DFT results

Q: What does r²SCAN+rVV10 give for a vacuum-separated Hf0.5Zr0.5O2 (010) slab containing 6 cation planes and constructed from the non-centrosymmetric orthorhombic structure (space group Pca2_1) (alternating hafnium and zirconium planes, polar along c, oxygen atoms added in peroxide form, 1 for every 27 Å² of each face) (remark: not checked against measurements)?
A: The avg. cation Bader charge, cation layer no. 1 from higher-vacuum-level surface is 2.62 e, the avg. cation Bader charge, cation layer no. 2 from higher-vacuum-level surface is 2.66 e, the avg. cation Bader charge, cation layer no. 3 from higher-vacuum-level surface is 2.67 e, the avg. cation Bader charge, cation layer no. 4 from higher-vacuum-level surface is 2.67 e, the avg. cation Bader charge, cation layer no. 5 from higher-vacuum-level surface is 2.67 e and the avg. cation Bader charge, cation layer no. 6 from higher-vacuum-level surface is 2.62 e.

Task: estimate the r²SCAN+rVV10 result for a free-standing (001) film of 6 cation layers cut from polar orthorhombic (Pca21) ZrO2 (polar axis c, 1×2 cell, with 1 × (F⁻ added on the positive face and O replaced by F on the negative face) per 53 Å² cell) (remark: not checked against measurements).
Answer: mean QTAIM charge of the cations in cation plane 1 from the surface at the positive end of the polarization 2.62 e, mean QTAIM charge of the cations in cation plane 2 from the surface at the positive end of the polarization 2.67 e, mean QTAIM charge of the cations in cation plane 3 from the surface at the positive end of the polarization 2.67 e, mean QTAIM charge of the cations in cation plane 4 from the surface at the positive end of the polarization 2.68 e, mean QTAIM charge of the cations in cation plane 5 from the surface at the positive end of the polarization 2.68 e and mean QTAIM charge of the cations in cation plane 6 from the surface at the positive end of the polarization 2.61 e

Task: estimate the r²SCAN+rVV10 result for a freestanding HfO2 membrane with (100) faces and 6 cation layers, derived from the centrosymmetric Pbcn polymorph (indexed with a = 4.9 Å, b = 5.7 Å, c = 5.2 Å, coverage of 1 H2O per 30 Å² on each surface) (remark: not checked against measurements).
Answer: average cation Bader charge in cation layer 1 from the surface (averaged over both surfaces) 2.62 e, average cation Bader charge in cation layer 2 from the surface (averaged over both surfaces) 2.66 e and average cation Bader charge in cation layer 3 from the surface (averaged over both surfaces) 2.66 e

Task: estimate the r²SCAN+rVV10 result for an unsupported 8-cation-layer slab model of the (0001) surface of α-Al2O3 (corundum, R-3c) (Miller indices based on a 4.8 × 4.8 × 13.0 Å unit cell, relaxed in-plane lattice constants, areas taken before relaxation, unpassivated) (remark: not checked against measurements).
Answer: average cation Bader charge in cation layer 1 from the surface (averaged over both surfaces) 2.48 e, average cation Bader charge in cation layer 2 from the surface (averaged over both surfaces) 2.52 e, average cation Bader charge in cation layer 3 from the surface (averaged over both surfaces) 2.52 e and average cation Bader charge in cation layer 4 from the surface (averaged over both surfaces) 2.52 e

Task: estimate the r²SCAN+rVV10 result for a free-standing (100) film of 6 cation layers cut from β (C2/m) Ga2O3 (indexed on a 12.2 × 3.0 × 5.8 Å cell, 2×1 cell, with 2 H2O taken up on each face per 35 Å² cell) (remark: not checked against measurements; sensitive to the arrangement of H).
Answer: avg. cation Bader charge, cation layer no. 1 from higher-vacuum-level surface 1.96 e, avg. cation Bader charge, cation layer no. 2 from higher-vacuum-level surface 1.95 e, avg. cation Bader charge, cation layer no. 3 from higher-vacuum-level surface 1.96 e, avg. cation Bader charge, cation layer no. 4 from higher-vacuum-level surface 1.96 e, avg. cation Bader charge, cation layer no. 5 from higher-vacuum-level surface 1.96 e and avg. cation Bader charge, cation layer no. 6 from higher-vacuum-level surface 1.94 e

Q: What does r²SCAN+rVV10 give for an unsupported (100) slab of rutile TiO2 (space group P42/mnm) containing 6 cation layers (clean film held at +2% biaxial lattice strain) (remark: not checked against measurements)?
A: The average cation Bader charge in cation layer 1 from the surface (averaged over both surfaces) is 2.27 e, the average cation Bader charge in cation layer 2 from the surface (averaged over both surfaces) is 2.35 e and the average cation Bader charge in cation layer 3 from the surface (averaged over both surfaces) is 2.36 e.

Task: estimate the r²SCAN+rVV10 result for a (10-10) slab in vacuum with 5 cation layers cleaved from bulk wurtzite ZnO (space group P6_3mc) (without adsorbed species) (remark: not checked against measurements).
Answer: average cation Bader charge in cation layer 1 from the surface (averaged over both surfaces) 1.24 e, average cation Bader charge in cation layer 2 from the surface (averaged over both surfaces) 1.26 e and average cation Bader charge in cation layer 3 from the surface (averaged over both surfaces) 1.27 e

Q: What does r²SCAN+rVV10 give for a (11-20) slab in vacuum with 10 cation layers cleaved from bulk wurtzite AlN (space group P6_3mc) (after adsorption of 3 HF per 27 Å² on each of the two surfaces) (remark: not checked against measurements)?
A: The average cation Bader charge in cation layer 1 from the surface (averaged over both surfaces) is 2.46 e, the average cation Bader charge in cation layer 2 from the surface (averaged over both surfaces) is 2.42 e, the average cation Bader charge in cation layer 3 from the surface (averaged over both surfaces) is 2.42 e, the average cation Bader charge in cation layer 4 from the surface (averaged over both surfaces) is 2.42 e and the average cation Bader charge in cation layer 5 from the surface (averaged over both surfaces) is 2.42 e.